Simulation summary

We ran DFT-r2SCAN on ζ-V2O5 and found that its Wulff-shape surface energy Σγ_hkl A_hkl/ΣA_hkl is 0.30 J/m2, its percentage of total facet area from the dominant form in the equilibrium morphology is 53 %, its flatness of the Wulff polyhedron is 2.76, its elongation ratio of the Wulff shape is 1.03 and its energy of formation of a 5 nm nanocrystal is -2.405 eV per atom. When Pt (P63/mmc) is calculated with DFT-r2SCAN, the Wulff-shape surface energy Σγ_hkl A_hkl/ΣA_hkl is 1.71 J/m2, the percentage of total facet area from the dominant form in the equilibrium morphology is 31 %, the flatness of the Wulff polyhedron is 1.02, the elongation ratio of the Wulff shape is 1, the equilibrium morphology sphericity is 0.94 and the energy of formation of a 5 nm nanocrystal is 0.243 eV per atom. Experimentally, Pt (Fm-3m) has a mean surface energy of 2.28 J/m² (solid at melting point).